| Formula | Symmetry | Method | Remark | Result |
|---|---|---|---|---|
| Cu₄MoTaTi₆ | #139 | PET-OMat-S (machine-learned potential) | - | maximum zone-centre phonon frequency ω_max of the modelled cell 249.0 cm^-1 |
| HfKBr₂Cl | #63 | MACE-MPA-0 (machine-learned potential) | - | maximum zone-centre phonon frequency ω_max of the modelled cell 206.1 cm^-1 |
| Cd₄Sn₄S₄Te₃Se | #42 | MACE-MPA-0 (machine-learned potential) | - | maximum zone-centre phonon frequency ω_max of the modelled cell 205.7 cm^-1 |
| Zn₂CaRb₂S₄ | #12 | r2SCAN+D4 | - | maximum zone-centre phonon frequency ω_max of the modelled cell 330.7 cm^-1 |
| Sb₇As | #42 | rev-vdW-DF2 | - | maximum zone-centre phonon frequency ω_max of the modelled cell 173.9 cm^-1 |
| Sc₆Te₅ | #12 | PET-OMat-S (machine-learned potential) | - | maximum zone-centre phonon frequency ω_max of the modelled cell 213.4 cm^-1 |
| V₄Ti₃TaSi₄ | #107 | PET-MAD-S 1.6 (machine-learned potential) | - | maximum zone-centre phonon frequency ω_max of the modelled cell 421.8 cm^-1; mixing energy relative to TaVSi and TiVSi in the P4/nmm structure -4.800 meV atom⁻¹ |
| Cu₃Ti₅ | #229 | HSE06 | - | maximum zone-centre phonon frequency ω_max of the modelled cell 224.7 cm^-1 |
| Au₂SeSO₈ | #81 | MACE-MPA-0 (machine-learned potential) | - | maximum zone-centre phonon frequency ω_max of the modelled cell 916.1 cm^-1; mixing energy relative to AuSO₄ and AuSeO₄ in the I-4 structure 0.337 meV atom⁻¹ |
| Ni₂MnSr₃O₉ | #164 | PBEsol | doubtful | maximum zone-centre phonon frequency ω_max of the modelled cell 620.4 cm^-1 |
| AlScCu₂Sr₂N₂ | #74 | SevenNet-0 (machine-learned potential) | doubtful: it relaxed to a cell whose proportions differ from the given one's by over 8% | maximum zone-centre phonon frequency ω_max of the modelled cell 738.9 cm^-1; mixing energy relative to SrCuAlN and SrCuScN in the P4/nmm structure 10.73 meV atom⁻¹ |
| Zn3CdHg4Te8 | Cm | PET-OMAD-S (machine-learned potential) | - | maximum zone-centre phonon frequency ω_max of the modelled cell 179.4 cm^-1; mixing energy relative to CdHgTe₂ and ZnHgTe₂ in the P3m1 structure 1.281 meV atom⁻¹ |
| Sn₃Au₂LiSr₃ | #155 | PET-OMAD-S (machine-learned potential) | - | maximum zone-centre phonon frequency ω_max of the modelled cell 376.0 cm^-1 |
| AuAgCs₂Cl₅F | #42 | SevenNet-l3i5+D3(BJ) (machine-learned potential) | - | maximum zone-centre phonon frequency ω_max of the modelled cell 348.4 cm^-1; mixing energy relative to Cs₂AgAuF₆ and Cs₂AgAuCl₆ in the I4/mmm structure 14.37 meV atom⁻¹ |
| Nb4Ru4C3N | I4mm | PET-OMat-S (machine-learned potential) | - | maximum zone-centre phonon frequency ω_max of the modelled cell 660.4 cm^-1 |
| Hg₃Zn₃Ni₈Ge₂ | #38 | PET-OMat-S (machine-learned potential) | - | maximum zone-centre phonon frequency ω_max of the modelled cell 242.1 cm^-1 |